Within HSE06 on r²SCAN geometries, an O atom (neighbours Zn at 1.92 Å (which has 4 O), In at 2.06 Å (5 O), In at 2.18 Å (6 O); 2.48 Å from the defect) at interstitial H (charge 0; as H on metal; nearest metals Zn at 1.7 Å, Zn at 1.8 Å, In at 2.4 Å, Zn at 2.5 Å and In at 3.2 Å) in amorphous InGaZnO₄ (a-InGaZnO₄) (remark: a learned potential made the glass; this form is never the stable one in HSE06) is found to have a ¹⁷O isotropic hfcc of -15.3 MHz, a smallest-magnitude principal value of the ¹⁷O hyperfine tensor of 3.0 MHz, a principal ¹⁷O HFCC (middle in magnitude) of 3.6 MHz and a largest-magnitude principal component of the oxygen-17 hyperfine interaction of -52.4 MHz. Within RPBE//rev-vdW-DF2, CH₃C(CH)NCCHN* → CH₃C(C)NCCHN* + H* on Al/Co-terminated CoAl(110) is found to have a transition-state energy relative to the adsorbed reactant of 0.20 eV. A gallium-for-beryllium substitution in wurtzite BeO was studied in HSE06 (remark: this method missed its lab check), where its q_max (stable charge states) equals 1 e and its lowest stable defect charge state equals -3 e. Within r²SCAN, polar orthorhombic (Pca21) ZrO2 with La on 6.25% of the cation sites and F on 3.12% of the anion sites (stress-free, one quasi-random Zr30La2O62F2 cell) (remark: not checked against measurements) is found to have a calculated bandgap (counting any defect levels) of 4.40 eV.